Computed values

single N atom inserted into amorphous Al60Ti40, in one cell, at the highest saddle of the easiest endless path, with nearby atoms Al 1.90, Al 1.95, Ti 1.95, Ti 2.18 Å away by r²SCAN (remark: a learned potential made the glass; no mode is imaginary here, as the unstable one also moves the host) → lowest of the three normal-mode frequencies of nitrogen in a rigid host 132 1/cm, second-highest of the three vibrational frequencies of N in the frozen host 447 1/cm, highest of the three normal-mode frequencies of nitrogen in a rigid host 572 1/cm
interstitial N in the subsurface of Al-terminated θ-CuAl2(001), most favorable subsurface site in the 2.15–5 Å depth range for the most weakly adsorbed atom at a coverage of 5.5 N atoms per nm² (4 per supercell), the rest left on the surface by rev-vdW-DF2 → lowest of the three N normal-mode frequencies in a rigid host 513 1/cm, N vibrational frequency (second highest of three modes, frozen lattice) 519 1/cm, highest of the three N normal-mode frequencies in a rigid host 542 1/cm
saddle point for N migration into the Al/Rh-terminated (110) surface of RhAl, 5.3 N nm⁻² adsorbed layer with 4 atoms per cell, most weakly bound atom, between its lowest-energy site at depth 0 to 2.15 Å and that at depth 2.15 to 4.3 Å, other atoms of the layer left on the surface by rev-vdW-DF2 (remark: rough, as the saddle is mainly a motion of other atoms) → ν⊥(N) (lower of two modes perpendicular to the path, fixed host) 466 1/cm, frequency ν of the stiffer of the two N vibrations perpendicular to the diffusion path, host held fixed 781 1/cm
single N atom inserted into amorphous Ir45Ta55, one supercell, lowest-energy site, neighbors Ta 2.07, Ta 2.08, Ta 2.16, Ta 2.21, Ta 2.29, Ta 2.42 Å by r²SCAN (remark: a learned potential made the glass) → lowest of the three normal-mode frequencies of nitrogen in a rigid host 392 1/cm, second-highest of the three vibrational frequencies of N in the frozen host 469 1/cm, highest of the three normal-mode frequencies of nitrogen in a rigid host 673 1/cm